Computed values

Compound & Symmetry & System & Theory & Remark & Highest Γ-point phonon frequency [1/cm] \\
\hline
HfRu2Ge & Fm-3m & - & r²SCAN & without LO-TO splitting & 235 \\
ZrCo₂As₂ & No. 139 & - & r²SCAN & without LO-TO splitting & 322 \\
Cs₂RbKF₄ & No. 10 & at the lattice parameters of Cs₂RbTlF₄ & PET-MAD-S 1.6+D3(BJ) (machine-learned potential) & without LO-TO splitting & 240 \\
L12 TiCo₃ & - & ε_biax = -1.2% in the (110) plane & PET-OMat-S (machine-learned potential) & without LO-TO splitting & 302 \\
TiCoCuAl & No. 47 & - & EAM (force field) & doubtful: it relaxed to a cell whose proportions differ from the given one's by over 8%; without LO-TO splitting & 302 \\
HgZn₄Te₅ & No. 160 & at 1 gigapascals & r²SCAN & without LO-TO splitting & 199 \\
Pt & P63/mmc & - & GGA-PBEsol & without LO-TO splitting & 190 \\
BaSrGe & No. 216 & - & GGA-PBEsol & without LO-TO splitting & 107 \\
L12 PtPd₃ & No. 221 & ε_biax = -3% in the (001) plane & optB86b-vdW & without LO-TO splitting & 233 \\
Fe₅In & No. 164 & - & PET-OMat-S (machine-learned potential) & without LO-TO splitting & 280 \\
PbBi₂TiO₆ & No. 146 & at the lattice parameters of PbBi₂ZrO₆ & HSE06 & without LO-TO splitting & 630 \\
Cs2Hg3Zr2S8 & P-1 & - & r²SCAN & without LO-TO splitting & 382 \\